HSEsol run on ordered Zr0.5Ti1.5Ge (100) (#107), 3.7-Å-thick slab (remark: doubtful: it includes the strain energy of another functional's geometry) finished: surface energy σ = 2.2 J m⁻²
HSE06 hybrid DFT run on Li2UN2 (P-3m1), (11-20) surface, 3.4 Å film finished: ionization potential = 2.4 eV